Calculated properties

| formula | symmetry | case | functional | remark | result |
|---|---|---|---|---|---|
| copper | Fm-3m, No. 225 | copper vacancy | r2SCAN + dilute-defect thermodynamics with r2SCAN vibrations | this method missed its lab check on diffusion in compounds, but not in pure metals | log10 of the equilibrium defect concentration per lattice site at 400 °C -8.3 |
| gaseous ReOCl3⁺ | - | doublet, cation of: trichlorooxorhenium | ωB97X-D3(BJ) | - | zero-point vibrational energy (ZPVE) 0.207 eV; ω_min (harmonic) 65 1/cm; highest ν_harm 1140 1/cm |
| alpha-quartz silicon dioxide | - | silver substituting for silicon, net charge -1 e | DFT (r2SCAN) | such values missed their lab check; the frozen core may make Si's shifts 10 to 20% too large | average change in silicon 2p binding energy from its perfect-crystal value for 2 atoms 3.1 Å from the defect center (initial-state approximation) -1.23 eV; average change in silicon 2p binding energy from its perfect-crystal value for 2 atoms 3.3 Å from the defect center (initial-state approximation) -1.26 eV |
| bond scission of adsorbed RuH2(PF3)3 that gives RuH(PF3)3* and H* on ruthenium (0001) | - | - | rev-vdW-DF2 | this method puts whole depositions too far uphill | reaction energy with each species adsorbed separately -0.18 eV |
| B-doped wurtzite AlN with B on 16.7% of cation sites | - | ε = +1% (biaxial), (0001) film, Al40B8N48 SQS supercell, collective wurtzite-to-wurtzite inversion via the layered-hexagonal geometry | HSE06 on r2SCAN+rVV10 geometries | - | theoretical E_gap (at the transition state) 4.37 eV |
| aqueous equilibrium [AsO2(HO2)2]⁻ + H2O2 + H2O ⇌ [As(HO2)3(OH)3]⁻ | - | ligand, in any protonation state: peroxide | DLPNO-CCSD(T)/CBS//B3LYP-D4 plus ωB97M-V/SMD solvation with no outer waters | not checked against measurements, and ωB97M-V/SMD's mean absolute error on binding constants is 8.1 log units | log K value for the reaction at 25 °C -9.4 |
| Si dangling bond back-bonded to three C atoms near the SiO2/4H-SiC(11-20) interface | - | Δz = 0.8 Å into 4H-SiC from interface 1 | hybrid DFT (HSE06) | one site in one model | total spin magnetic moment (q = 0) 1 μB; closest-neighbor bond length of the Si atom, to C, charge state 0 1.823 Å; IAO charge of the Si atom, charge state 0 0.81 e; Hirshfeld spin moment of the Si atom carrying the most spin, charge state 0 0.56 μB |
| (Ca, Si)-codoped w-AlN with Ca on 16.7% and Si on 16.7% of cation sites | - | (0001)-oriented film at -1% biaxial strain, single Al32Ca8Si8N48 special quasirandom structure | DFT (r2SCAN) | not checked against measurements | stiffened longitudinal acoustic velocity along c 9.65 km s⁻¹ |
| amorphous In-Ga-O with In:Ga = 1:2 | - | Ga atom (neighbours O at 1.79, 1.80, 1.93 and 1.96 Å; nearest metal Ga at 3.05 Å; 2.15 Å from the defect) at an O vacancy (charge +2; the missing O was bonded to 1 In and 2 Ga; nearest metals In at 1.9 Å, Ga at 2.0 Å, Ga at 2.1 Å, In at 3.3 Å and In at 3.4 Å) | DFT (r2SCAN) | not checked against measurements; a learned potential made the glass; includes a lasting rearrangement of the glass; without the cell's charged background, about 0.2 eV higher per unit of positive charge; with the core hole its sign may differ | Ga 1s BE shift (initial state only) vs. mean Ga BE of the defect-free film 0.33 eV; ΔEB(Ga 1s, initial state) with respect to the same site in the defect-free cell 0.71 eV |
| gaseous V(NMe2)4 | - | name: tetrakis(dimethylamido)vanadium | ωB97X-D3(BJ) | - | central atom–ligand distance d(V–N) 1.853 Å; smallest N–V–N bond angle 109 degrees; largest N–V–N bond angle 110 degrees |
| amorphous In-Ga-O with In:Ga = 3:1 | - | O atom (neighbours In at 2.04 Å (which has 5 O), In at 2.13 Å (6 O), In at 2.14 Å (6 O), Ga at 2.34 Å (4 O); 2.54 Å from the defect) at an O vacancy holding two H (charge 0; as two H on metals; the missing O was bonded to 1 In and 2 Ga; nearest metals Ga at 1.9 Å, Ga at 2.0 Å, In at 2.3 Å, In at 3.2 Å and Ga at 3.2 Å) | DFT (r2SCAN) | such values missed their lab check; a learned potential made the glass | ¹⁷O quadrupolar coupling constant C_Q 2.22 MHz; EFG tensor asymmetry 0.34 |
| amorphous InGaZnO4 (cooled at 270 K/ps) | - | O atom (bonded to 2 Ga and 1 Zn at 1.81 to 1.97 Å), defect-free, quenched sample 4 | HSE06 on r2SCAN geometries | such values missed their lab check; a learned potential made the glass | ¹⁷O quadrupolar coupling constant C_Q 5.84 MHz |
| surface reaction SiClI* → SiCl* + I* on the Si-terminated MnP-type RhSi(011) surface (axes b < a < c) | - | - | harmonic transition-state theory on r2SCAN+rVV10//rev-vdW-DF2 | the same calculation in rev-vdW-DF2 missed its lab check on barriers | log10(k1/s⁻¹), forward step, T = 200 °C 9.0; log10(k1/s⁻¹), forward step, T = 300 °C 9.7; log10(k1/s⁻¹), forward step, T = 400 °C 10.1; log10 kb (s⁻¹ per site, unit coverages) at 300 °C 10.1 |
| amorphous In-Ga-Zn-O (In:Ga:Zn = 1:1:2) | - | O atom (bonded to 2 In and 2 Zn; 3.97 Å from the defect) at an O vacancy (charge 0; the missing O was bonded to 2 Ga and 1 Zn; nearest metals Ga at 1.4 Å, Ga at 1.4 Å, Zn at 2.1 Å, In at 3.1 Å and Zn at 3.2 Å) | DFT (r2SCAN) | not checked against measurements; a learned potential made the glass; with the core hole its sign may differ | O 1s BE shift (initial state only) vs. mean O BE of the defect-free film -0.18 eV; ΔEB(O 1s, initial state) with respect to the same site in the defect-free cell 0.04 eV |
| reaction Pt(MeCp)(CH3)2* → Pt(CH3)2* + (MeCp)* on Si-terminated PtSi(011) (axes b < a < c) | - | - | r2SCAN+rVV10//rev-vdW-DF2 | the same calculation in rev-vdW-DF2 missed its lab check; the barrier may be far too high, as the path may not begin at the reactant's lowest pose | reaction barrier measured from the adsorbed reactant 0.67 eV |
| the gas-phase reaction CH3C(O)OH + cyclo[OSiH2OSiH2OSiH2OSiH2] → CH3C(O)OSiH2OSiH2OSiH2OSiH2OH | - | second reactant: a molecular model of a siloxane ring of four Si; surface modeled: silica | transition-state theory with Eckart tunneling on ωB97M-V//ωB97X-D3(BJ) | not checked against measurements | log10 of the bimolecular rate constant in cm³/(molecule·s) at 100 °C (high-pressure limit) -22.5; log10 of the bimolecular rate constant in cm³/(molecule·s) at 200 °C (high-pressure limit) -21.1; log10 of the bimolecular rate constant in cm³/(molecule·s) at 300 °C (high-pressure limit) -20.1; log10 of the bimolecular rate constant in cm³/(molecule·s) at 400 °C (high-pressure limit) -19.3 |